Simulation summary

Task: estimate the PBEsol result for Ta diffusion along the Σ7 (21-30)[0001] symmetric tilt grain boundary in hcp Ru (remark: the same calculation in r2SCAN missed its lab check).
Answer: migration barrier of the pair of substitutional Ta and a vacancy on Ru sites (along [4-510]) 3.00 eV